HSE06 with r2SCAN's spin-orbit shift gives ZrSSe/Mo<sub>0.5</sub>W<sub>0.5</sub>Te<sub>2</sub> bilayer (remark: unreliable, as it has next to no gap) a computed lower sheet's gap of 1.29 eV and a computed upper sheet's gap of 1.38 eV.
HSE06 with r2SCAN's spin-orbit shift gives CdI<sub>2</sub>/BiTeBr bilayer a computed lower sheet's gap of 1.41 eV and a computed upper sheet's gap of 3.12 eV.
HSE06 with r2SCAN's spin-orbit shift gives ZrSeS on Mo0.25W0.75Se2 a computed lower sheet's gap of 1.74 eV and a computed upper sheet's gap of 1.38 eV.
HSE06 with r2SCAN's spin-orbit shift gives SnS2 on In2Se3-tet a computed lower sheet's gap of 1.50 eV and a computed upper sheet's gap of 2.46 eV.
HSE06 with r2SCAN's spin-orbit shift gives Mo0.75W0.25Se2 on MoSeS a computed lower sheet's gap of 1.94 eV and a computed upper sheet's gap of 1.78 eV.
HSE06 with r2SCAN's spin-orbit shift predicts that PtSeS on PtSeTe has a computed lower sheet's gap of 1.13 eV and a computed upper sheet's gap of 2.11 eV.
HSE06 with r2SCAN's spin-orbit shift predicts that ZrS<sub>2</sub>/HfSe<sub>2</sub> bilayer has a computed lower sheet's gap of 1.13 eV and a computed upper sheet's gap of 1.98 eV.
HSE06 with r2SCAN's spin-orbit shift predicts that SiH/BiITe bilayer has a computed lower sheet's gap of 1.17 eV and a computed upper sheet's gap of 2.91 eV.
HSE06 with r2SCAN's spin-orbit shift predicts that BiTeBr/GaS bilayer has a computed lower sheet's gap of 3.30 eV and a computed upper sheet's gap of 1.41 eV.
HSE06 with r2SCAN's spin-orbit shift predicts that ZrSSe on WSi2N4 has a computed lower sheet's gap of 2.73 eV and a computed upper sheet's gap of 1.38 eV.